Calculated properties

* HfZr3O8 in #115: SevenNet-l3i5+D3(BJ) (machine-learned potential) ΔHf -3.43 eV atom⁻¹
* Y3SbTe6, isolated sheet: GGA-PBEsol ΔHf -1.03 eV atom⁻¹